PET-MAD-S 1.6 (machine-learned potential) run on monoclinic Pd4SiGe3 (Pm, No. 6) finished: S-wave velocity of the polycrystalline material = 2.422 km/s, ΘD (elastic) = 321.4 K
PET-OMat-S (machine-learned potential) run on orthorhombic Ni4CoFe3B4 (Amm2, No. 38) finished: S-wave velocity of the polycrystalline material = 3.727 km/s, ΘD (elastic) = 600.6 K